Simulation summary

amorphous SiO2 with 4.1 OH per nm², Si atom (in C3H8ClOSi; bonded to O, C and Cl, and to O of the surface) of the adsorbed product of the step O-Si(nPr)Cl2* + H2O → O-Si(nPr)Cl(OH)* + HCl (earlier: Si(nPr)Cl3 binds at O-H and loses Cl as HCl), coverage 0.69 per nm² | r²SCAN on r²SCAN+rVV10 geometries (remark: one small patch, and a learned potential made the glass; the surface is metastable, as it has a lower form; the product may have lower forms) | Bader charge on Si in the ground state 3.02 e | Q_Bader of Si (final state, incl. core-hole charge) 2.67 e | Bader electrons gained by the adsorbate upon core-hole creation (overestimates the charge transfer) 0.22
the reaction N2* → 2 N* on Al-terminated θ-CuAl2(001) | rev-vdW-DF2 (remark: not checked against measurements; the surface itself rearranges) | ΔE_r (each adsorbed species calculated separately) -2.56 eV
hydrogen-passivated silicon (110) surface outside the reaction site, reaction GeCl2(g) → GeCl2* (addition to dangling bonds; the Ge atom bridges the two sites) at two bonded surface atoms (bare Ge and bare Ge), 1.25 nm² supercell | r²SCAN+rVV10 | Ge-Ge distance at the transition state (a bond that the reaction forms, shorter of two) 2.66 Å | Ge-Ge distance at the transition state (a bond that the reaction forms, longer of two) 3.24 Å | lower bound on the magnitude of the imaginary frequency at the transition state 41 cm⁻¹
amorphous HfO2 with 6.7 OH per nm², reaction C3H9Si* + H2O → C3H10OSi + H* at a full inhibitor layer of chlorotrimethylsilane (bound by SiMe3Cl + H* → SiC3H9* + HCl; 2.5 per nm²), 1.19 nm² cell | ωB97M-V//r²SCAN+rVV10 (remark: r2SCAN+rVV10 missed its lab check on layers' densities and losses; one patch of a glass that a learned potential made) | activation barrier from the adsorbed state 2.18 eV | E_TS − E(separated reactants) 1.16 eV | ΔE_r for forming the adsorbed products from the non-interacting reactants -0.34 eV | reaction energy including product desorption, relative to the separated reactants 0.51 eV | desorption energy of the gaseous by-product 0.85 eV
amorphous In-Ga-Zn-O (In:Ga:Zn = 10:1:1), In atom (neighbours O at 2.03, 2.09, 2.09 and 2.24 Å; nearest metal In at 3.15 Å; 2.23 Å from the defect) at an O vacancy (charge +1; the missing O was bonded to 3 In and 1 Zn; nearest metals In at 2.2 Å, In at 2.2 Å, Zn at 2.7 Å, In at 2.8 Å and Zn at 3.7 Å) | LAK on r²SCAN geometries (remark: not checked against measurements; a learned potential made the glass; the isotropic part lacks core polarization; this form is never the stable one in HSE06) | a_iso(¹¹⁵In) 201 MHz | principal ¹¹⁵In hyperfine coupling constant of least magnitude 179 MHz | ¹¹⁵In A-tensor principal value (middle by absolute value) 182 MHz | ¹¹⁵In A-tensor principal value (largest by absolute value) 242 MHz
YRh2Si2 in I4/mmm | DFT-r2SCAN (remark: not checked against measurements) | λ_ep 0.335 | transport electron-phonon coupling constant λ_tr along a 0.348 | transport EPC constant λ_tr (c axis) 0.331 | logarithmic mean phonon energy, ω_log 23.9 meV
additional molybdenum atom in the amorphous GeSe2 matrix, E_F = (E_VBM + E_CBM)/2 | DD-PBE0 on r²SCAN geometries (remark: not checked against measurements; a learned potential made the glass; no lower charge was tried; the guest binds to a flaw of the glass in some cells) | most stable charge state 0.00 e
rutile GeO2 in P42/mnm, vacancy of Ge next to interstitial H, charge -2, spin 1/2, about Cs symmetry, nucleus: Ge with 6 O at 1.78 to 1.95 Å, 3.37 Å from the atom with the most spin, mean of 2 alike | DD-PBE0 on HSE06 geometries (remark: the isotropic part lacks core polarization) | isotropic ⁷³Ge hyperfine constant 0.84 MHz | uniaxial part (A∥ − A_iso)/2 of the Ge-73 hyperfine tensor -0.08 MHz
V_O near the a-HfO2/a-In3GaZn2O8 interface, site in the amorphous HfO2 film, 0.4 Å off interface 1, bonds to 2 hafnium, 1 indium and 1 zinc | TASK (remark: one site in one model; a metastable level in HSE06; the same calculation in HSE06 missed its lab check) | +1/0 CTL referenced to the VBM of amorphous In3GaZn2O8 1.04 eV
gas-phase reaction CH3CH2SH + Si(OH)3(Si(OH)3) → SiH(OH)3 + Si(OH)3(SCH2CH3), second reactant: a molecular model of an oxygen vacancy, which is an Si-Si bond; surface modeled: silica | transition-state theory with Eckart tunneling on ωB97M-V//ωB97X-D3(BJ) (remark: not checked against measurements) | log10 of the reaction efficiency k/k_coll at 100 °C in the high-pressure limit -29.6 | log10 of the reaction efficiency k/k_coll at 200 °C in the high-pressure limit -24.7 | log10 of the reaction efficiency k/k_coll at 300 °C in the high-pressure limit -21.6 | log10 of the reaction efficiency k/k_coll at 400 °C in the high-pressure limit -19.4
reaction Ru(CF3C(O)CC(CF3)O)(hfac)* → Ru(hfac)* + CF3C(O)CC(CF3)O* on Ru(0001), hfac: hexafluoroacetylacetonate | r²SCAN+rVV10//rev-vdW-DF2 (remark: the same calculation in rev-vdW-DF2 missed its lab check; the barrier may be too low, as DFT didn't follow the whole path; DFT didn't follow the whole path) | transition-state energy relative to the adsorbed reactant 1.09 eV
antipolar orthorhombic (Pbca) Hf0.5Zr0.5O2 with Y on 6.25% of the cation sites and compensating vacancies on 1.56% of the O sites, stress-free, one quasi-random Hf15Zr15Y2O63 cell | HSE06 on r²SCAN+rVV10 geometries (remark: not checked against measurements) | relative energy with respect to the ferroelectric Pca2_1 phase -6.5 meV per formula unit
gas-phase EI fragmentation Ti(O)H + e⁻ → [TiO]⁺ + H + 2e⁻ | r²SCAN-D4//ωB97X-D3(BJ) (remark: not checked against measurements) | thermochemical onset at 0 K 9.40 eV
gaseous Al(tBu)3, name: tris(tert-butyl)aluminium | binary-encounter-Bethe (BEB) theory on Hartree-Fock orbitals with an ωB97M-V threshold (remark: not checked against measurements) | maximum total EI cross section 35.6 Å² | incident electron energy at maximum ionization cross section 72 eV
IrAl in Pm-3m, free-standing (110) nanofilm (thickness 1.91 nm), 9-layer slab at 300 K, current in the [001] direction | PBEsol on rescaled r²SCAN geometries (remark: not checked against measurements) | width-normalized ballistic conductance at ΔE_F = -0.2 eV 13.6 G₀/nm | width-normalized ballistic conductance at ΔE_F = -0.1 eV 12.7 G₀/nm | width-normalized ballistic conductance at ΔE_F = +0.1 eV 11.6 G₀/nm | width-normalized ballistic conductance at ΔE_F = +0.2 eV 11.1 G₀/nm
face-centred cubic rhodium (111) surface carrying one ruthenium adatom per surface cell, surface unit cell of area 100 Å² | DFT-r2SCAN (remark: not checked against measurements) | share of surface-reflected electrons that conserve k∥ 0.52 | fraction of electrons undergoing interband reflection 0.44
RuAl in Pm-3m, Pt on Ru's site at the antiphase boundary on (110), with a shift of 1/2[1-11], after sliding sideways from the ideal structure | PBEsol on r²SCAN geometries (remark: not checked against measurements) | segregation energy at the site closest to the fault plane (negative = bound) 0.532 eV | minimum segregation energy among sites near the fault, negative if attractive -0.020 eV
scission of SiF2N(CH3)2* into SiFN(CH3)2* and F* on the (011) face of IrSi terminated by Si (axes b < a < c) | RPBE//rev-vdW-DF2 | transition-state energy relative to the adsorbed reactant 0.75 eV
Sn in place of one Ir atom 2.2 Å below the Ir(111) surface | rev-vdW-DF2 | vertical offset of Sn above the highest atoms of the clean substrate -2.11 angstrom | Sn off-centering distance 0.07 angstrom | nearest Sn–Ir separation 2.75 angstrom | Sn Bader charge 1.13 e | largest atomic displacement in the host lattice 0.11 angstrom
free-standing graphene with a four-atom hole (one C and its three neighbours) whose 6 rim atoms each carry one H, in a periodic sheet of 74 atoms | r²SCAN+rVV10 | work function 4.23 eV
gas-phase dissociation CH2FCF2 → CH2=CF2 + F, parent molecule: 1,1,2-trifluoroethyl radical | PBE0-D3(BJ)//ωB97X-D3(BJ) (remark: not checked against measurements) | BDE(0 K) 2.07 eV
ZnSe (zinc selenide) in F-43m, Lomer dislocation, dislocation with b = 1/2⟨110⟩ lying along ⟨110⟩ in the (001) slip plane, lowest-lying core structure located, periodic dipole model, 19 Å between cores | DFT-r2SCAN (remark: not checked against measurements; the crystal between the cell's cores is strongly sheared) | E/L (core + elastic), Se/Zn core average 1.031 eV/Å | prelogarithmic energy factor 0.374 eV/Å | dislocation excess volume per unit length (average of Se and Zn cores) 3.9 Å³/Å
F at an interstitial site in amorphous InGaZnO4 formed by cooling at 270 K/ps, charge state -1, F⁻ ion bound to Zn (2.21 Å), In (2.21 Å) and In (2.28 Å) | DFT-r2SCAN (remark: a learned potential made the glass) | maximum harmonic wavenumber ν̃_max of the defect atoms, host held fixed 362 cm⁻¹ | q_Bader of that F -0.81 e
surface dissociation step H2(ad) → 2 H(ad) on molybdenum(110) | harmonic transition-state theory on r²SCAN+rVV10//rev-vdW-DF2 (remark: the same calculation in rev-vdW-DF2 missed its lab check on barriers; it probably has a faster way to split) | log10 of the forward rate coefficient in s⁻¹ at 200 °C 13.0 | log10 of the forward rate coefficient in s⁻¹ at 300 °C 13.1 | log10 of the forward rate coefficient in s⁻¹ at 400 °C 13.1 | log10 of the backward rate constant in site⁻¹ s⁻¹ at 300 °C and unit coverages 3.8 | log10 of the reaction probability per incident gas molecule at 300 °C 0.0
4H-silicon carbide in P63mc, V_Si–Ti_Si pair, 4H polytype, charge -2, spin 1, on the hexagonal site of Si and the quasi-cubic site of Si, about Cs symmetry, nucleus: C with 3 Si at 1.84 Å, 3.33 Å from the atom with the most spin | DFT-HSE06 | ¹³C hyperfine tensor eigenvalue with the smallest absolute value 35.4 MHz | middle principal component of the carbon-13 HFC tensor (ordered by magnitude) 36.1 MHz | ¹³C hyperfine tensor eigenvalue with the largest absolute value 106 MHz | core spin-polarisation contribution to the ¹³C Fermi contact term -26.9 MHz
gaseous GaOI, name: iodooxogallium | ωB97M-V//ωB97X-D3(BJ) (remark: not checked against measurements; probably a little low, as the bonds to iodine come out too short) | electron affinity (vertical) 0.86 eV | vertical detachment energy (VDE) of the anion 2.97 eV
loss of H⁺ from [TeOF(OH)4]⁻ to give [TeO2F(OH)3]²⁻ in aqueous solution | ωB97M-V/SMD//B3LYP-D4 with 12 explicit outer waters (remark: this method missed its lab check; the method's mean absolute error on like measurements is 1.6 log units) | pK_a at 25 °C 7.7 | standard reaction Gibbs energy at 25 °C 43.7 kJ mol⁻¹
C2H5* → CH3CH* + H* step on ruthenium/silicon-terminated CsCl-type RuSi(110) | harmonic transition-state theory on r²SCAN+rVV10//rev-vdW-DF2 (remark: the same calculation in rev-vdW-DF2 missed its lab check on barriers) | log10 of the forward rate coefficient in s⁻¹ at 200 °C 7.0 | log10 of the forward rate coefficient in s⁻¹ at 300 °C 7.9 | log10 of the forward rate coefficient in s⁻¹ at 400 °C 8.6 | log10 of the backward rate constant in site⁻¹ s⁻¹ at 300 °C and unit coverages 9.8
unmodified Cu2O (111) surface, ordered monolayer of the amine C4H11N (R-NH2 → RNH2*, R = butyl) | rev-vdW-DF2 (remark: this kind of calculation missed its lab check; a non-stoichiometric surface may be more stable; at one density or more, not every molecule is bonded to the surface; at one density or more, includes a rearrangement of the surface) | coverage Γ with the lowest energy per adsorbed molecule (3.23 or 4.84) 3.23 molecules/nm²
SiI3N(C(CH3)(NCH(CH3)2))(CH(CH3)2) on the Co/Si-terminated CoSi(100) surface | r²SCAN+rVV10//rev-vdW-DF2 (remark: the same calculation in rev-vdW-DF2 missed its lab check; an adsorbate has partly split; a lower, chelated state may have been missed; the slab's lower magnetic state isn't used) | adsorption energy, with more negative values meaning stronger binding -2.73 eV | formation energy relative to CH4(g), NH3(g), SiH4(g), HI(g) and H2(g) 2.18 eV
TiN (100), bare, reaction Ru(dmbd)(CO)3 → Ru(dmbd)(CO)2* + CO* (Ru(dmbd)(CO)3 = tricarbonyl(2,3-dimethylbutadiene)ruthenium) at a full inhibitor layer of butanethiol (bound by BuSH → C4H9S* + ½ H2; 5.6 per nm²), less one molecule per cell,, surface cell area 1.78 nm² | optB88-vdW//r²SCAN+rVV10 (remark: not checked against measurements; a spectator ligand has slipped on or left its metal; from a constrained structure, not a true saddle; its electronic state is in doubt; other bonds change too; the inhibitors move aside, over an unknown barrier; the reference layer relaxed to a lower form) | activation barrier from the adsorbed state 2.74 eV
F-terminated Si(110) (one F per surface Si atom), etch step (*Si)SiF3 + HF(g) → *SiH + SiF4(g) (HF breaking the last Si-Si back bond; once the site has reacted with 2 F2), cell area 1.25 nm² | RPBE//r²SCAN+rVV10 (remark: r2SCAN+rVV10 missed its lab check on barriers; a higher saddle may lie on the way; a lower path may exist; may include the relief of strain in an etched pit) | reverse activation energy relative to the adsorbed products 5.24 eV